DFT results

P6/mmm NbB2(0001) on R-3m LiRhO2(0001) was studied in r2SCAN+rVV10, where its shortest nearest-neighbor distance across the interface equals 2.23 Å and its interface dipole (ID) equals 3.59 eV. Within r²SCAN, a crystalline WC/amorphous ZrO2 gate stack, with 4.5 interfacial O atoms per nm² (remark: a learned potential made the glass; this method failed its lab check) is found to have a Φ_m,eff of 5.211 eV. Within r2SCAN+rVV10, rhombohedral SrCN2(01-12) with an ilmenite-type CaSnO3(10-14) overlayer is found to have a separation work of 1.13 J/m^2, a shortest nearest-neighbor distance across the interface of 2.30 Å and an interface dipole (ID) of 1.57 eV. Within r2SCAN with HSE06 band edges, Pt5Ga3/InAlAs2(001) (remark: this method failed its lab check) is found to have a Schottky barrier height for electrons of 0.42 eV and a Schottky barrier height for holes of 0.94 eV. Within r²SCAN, interstitial Br at the Si0.5Ge0.5/Ge(001) interface (1.55·10¹⁴ at./cm²) (remark: the alloy is an ordered stand-in) is found to have an E(interstitial in Ge interior) − E(main interface site) of 0.09 eV, an energy of an interstitial at the interface relative to the main interface site of 0.00 eV and an energy change on moving from the main interface site to an interstitial site in the interior of Si0.5Ge0.5 of 0.06 eV. trigonal CaMg2As2(0001) with a cubic Tl2PtCl6(111) overlayer was studied in r2SCAN+rVV10, where its separation work equals 0.67 J/m^2, its shortest nearest-neighbor distance across the interface equals 2.41 Å and its interface dipole (ID) equals 1.20 eV. cubic ZrO2(110) with a pyrite-type PdAs2(110) overlayer was studied in r2SCAN+rVV10 (remark: this method failed a lab check: work of separation), where its separation work equals 0.84 J/m^2. rhombohedral RbLuSe2(0001) covered by pyrochlore Bi2Ir2O7(111) was studied in r2SCAN+rVV10 with HSE06 band edges (remark: this method failed a lab check: a barrier's change between two metals on one substrate), where its Schottky barrier height for electrons equals 2.66 eV and its Schottky barrier height for holes equals 0.00 eV. Within r2SCAN+rVV10, trigonal Ge2As2Te5(0001) with a β-MoTe2(001) overlayer (remark: this method failed a lab check: work of separation) is found to have a separation work of 0.30 J/m^2. Within r2SCAN+rVV10 with HSE06 band edges, orthorhombic GeSe(100) on a tetragonal SnO2(101) substrate is found to have an E_v(GeSe) - E_v(SnO2) of 2.74 eV and an E_c(GeSe) - E_c(SnO2) of 1.21 eV. Within a dielectric-dependent hybrid+SOC, the β-Al1.5In0.5O3–β-Al0.25In0.25Ga1.5O3 heterointerface, strained to β-Al0.25In0.25Ga1.5O3 (010) is found to have an E_c(β-Al0.25In0.25Ga1.5O3) - E_c(β-Al1.5In0.5O3) of -0.817 eV, a calculated E_g(β-Al1.5In0.5O3) of 6.008 eV and a calculated E_g(β-Al0.25In0.25Ga1.5O3) of 4.944 eV. SrSnO3/CaZrO3 on PrScO3(001) was studied in a dielectric-dependent hybrid+SOC (remark: this method failed a lab check: barrier for electrons), where its E_c(CaZrO3) - E_c(SrSnO3) equals 1.988 eV. Within r2SCAN+rVV10 with HSE06 band edges, Cm InGa3N4(010) [wurtzite (11-20)] on Ibam Na3AgO2(001) is found to have an E_v(InGa3N4) - E_v(Na3AgO2) of -0.14 eV and an E_c(InGa3N4) - E_c(Na3AgO2) of -0.24 eV. Within HSE06, O in place of As at the interface of TiN(001) on In0.5Ga0.5As(001) (1.44×10¹⁴ per cm²) (remark: the Fermi level reaches a band edge; an idealized interface; the same calculation in r2SCAN failed its lab check on Si and Ge) is found to have an n-type Schottky barrier height of -0.49 eV and a p-type SBH of 1.12 eV. orthorhombic ScAlN2(010) [wurtzite (10-10)] with a cubic TiW(100) [bcc (100)] overlayer was studied in r2SCAN+rVV10, where its shortest nearest-neighbor distance across the interface equals 1.94 Å and its interface dipole (ID) equals 1.80 eV. Within a dielectric-dependent hybrid+SOC, the LaYO3–Ca0.5Pb0.5ZrO3 heterointerface, strained to BaSnO3 (001) (remark: this method failed a lab check: barrier for electrons) is found to have an E_c(Ca0.5Pb0.5ZrO3) - E_c(LaYO3) of -1.600 eV.